First-principles data

Compound  Symmetry  Case  Method  Result
tetragonal CdAs$_{2}$  P4$_{3}$2$_{1}$2  -  DFT (r2SCAN)  lowest optical phonon at the zone centre (negative if imaginary) 28.30 cm⁻¹
orthorhombic Sr$_{4}$SbCl$_{5}$  Immm  in the unit cell of Ba$_{4}$SbCl$_{5}$  DFT (r2SCAN)  lowest optical phonon at the zone centre (negative if imaginary) -58.38 cm⁻¹; mean electronic relative permittivity 3.255; long-wavelength refractive index (mean over directions) 1.804